Computed values

Within PBEsol, In4AlP5 in Cm (-0.75% uniaxial strain along [010]) is found to have a cell parameter a of 13.59 Å, a unit-cell parameter b of 4.068 Å, a c-axis length of 10.04 Å, a ρ of 4.398 g/cm^3, an average nearest-neighbor distance of 2.469 Å and a smallest first-neighbour distance of phosphorus of 2.369 Å.
GeSi4 in R3m (+0.75% biaxial strain in the (0001) plane) was studied in GFN1-xTB (tight binding), where its calculated min. direct gap equals 1.016 eV.
trigonal ordered InSe0.75S0.25 in P3m1 was studied in PBE+rVV10L (remark: doubtful: it includes the strain energy of another functional's geometry), where its heat of formation equals -0.49 eV/atom.
monoclinic tungsten diarsenide (WAs2) in C2/m was studied in PET-OMAD-S (machine-learned potential), where its heat of formation equals -0.11 eV/atom.
Within r2SCAN, BaZrSi3O9 in P-6c2 (-4.5% biaxial strain in the (0001) plane) is found to have a calculated min. direct gap of 5.537 eV.
A sheet of Hf3S5Te was studied in HSE06@PBE, where its calculated min. direct gap equals 2.356 eV.
monoclinic MoReTe4 in Cm was studied in PBE+D3(BJ), where its volume equals 24.2 A^3/atom.
Within LDA (VWN), Sb2S3 in R-3m (-1% biaxial strain in the (0001) plane) (remark: doubtful: it includes the strain energy of another functional's geometry) is found to have an E_strained − E_unstrained of -1.103 meV per atom.